DFT results

With r2SCAN, we obtain for TlAuS2 [Pmna] a crystal density of 7.60 g/cc, a signed distance to the hull of all other phases (positive above) of 10 meV/atom and a cohesive energy Ec of 3.11 eV/atom.
With r2SCAN, we obtain for lanthanum rhodate [Pnma] a shear elastic modulus of 63 GPa and a modulus of elasticity in tension of 171 GPa.
With r2SCAN, we obtain for Sc2FeRh [Fm-3m] a formation energy from the elements of -0.46 eV/atom.
Calculations on γ-MoC [P-6m2] with LDA yield a cell volume per atom of 10.0 A^3/atom.
Calculations on Nb3Os2Ir3 [P42/n] with r2SCAN yield a formation energy from the elements of -0.37 eV/atom.
Calculations on ScGeTe3 [P-31m] with r2SCAN yield a magnetization M of 0.00 μB/atom.
Calculations on V2W3O14 [R-3m] with a fit to the RPA's screening (on r2SCAN's bands) yield a range-separation parameter of 1.25 Å⁻¹.
Calculations on a Ca2Pd7ZnP3(105) slab [I-4m2] with r2SCAN yield a surface energy of 1.24 J/m2.
With r2SCAN+rVV10, we obtain for K4Na14Ba9O18 [P-3m1] a shear elastic modulus of 30 GPa and a modulus of elasticity in tension of 75 GPa.
Calculations on LaNd2Ir [Pnma] with r2SCAN yield a formation energy from the elements of -0.52 eV/atom.
With r2SCAN+rVV10, we obtain for (H3O)HgF3 [R-3] a cell volume per atom of 10.1 A^3/atom.
With vdW-DF-cx, we obtain for Bi3SbTeSe3S4 [Cm] an E_exfol of 31.7 meV/Å².
Calculations on lutetium(III) selenide [R-3c] with r2SCANh yield a theoretical E_gap of 2.96 eV.
Calculations on YAg3Te3 [R-3] with r2SCAN+rVV10 yield a crystal density of 6.94 g/cc, a signed distance to the hull of all other phases (positive above) of 12 meV/atom and a cohesive energy Ec of 3.68 eV/atom.
Calculations on a neutral S vacancy in YCu2ScS4 [Pm] with r2SCAN yield a ΔM_tot per vacancy of 0.00 μB.
With r2SCAN, we obtain for Co12Ni9Te4 [Pmm2] (remark: the magnetic order is undecided) a magnetization M of 1.08 μB/atom.
With r2SCAN+rVV10, we obtain for 2H-AuAlO2 [P63/mmc] a shear elastic modulus of 78 GPa and a modulus of elasticity in tension of 206 GPa.
Calculations on a Rh3Si(101) slab [I4/mcm] with r2SCAN yield a r2SCAN molecular adsorption energy of H2O of -0.55 eV.
With r2SCAN, we obtain for InAlF4 [Cc] a cell volume per atom of 13.6 A^3/atom.
Calculations on Li2Be2O3 [P43212] with HSE06 yield a theoretical E_gap of 7.70 eV.
With r2SCAN, we obtain for Tl2ReO5 [P3] a crystal density of 7.24 g/cc and a cohesive energy Ec of 4.63 eV/atom.
With r2SCAN, we obtain for Bi2O2(SO4) [C2/c] a theoretical E_gap of 3.34 eV.
Calculations on Bi2ZnS4 [Fd-3m] with G0W0 with spin-orbit coupling yield a theoretical E_gap of 0.85 eV.
With r2SCAN+rVV10, we obtain for Tl3BeCl5 [I4/mcm] a theoretical E_gap of 3.91 eV.